DFT results

| Compound | System | Functional | Remark | Spin density integrated over the atom's Voronoi cell [electrons] |
|---|---|---|---|---|
| Si | gold on a lattice site complexed with boron on a lattice site (Au_{Si}–B_{Si}), charge 0, spin 1, about C1 symmetry, nucleus: Si with 4 Si at 2.35 to 2.39 Å, 3.6 Å from the atom with the most spin | DD-PBE0 on HSE06 geometries | the ground state is unsure | 0.045 |
| 4H-SiC | substitutional boron on the carbon site complexed with a carbon-site vacancy (B_{C}–V_{C}), 4H polytype, charge 0, spin 1/2, on the quasi-cubic site of C and the quasi-cubic site of C, about C1 symmetry, nucleus: Si with 3 C at 1.85 to 1.91 Å, with the most spin | DD-PBE0 on HSE06 geometries | - | 0.203 |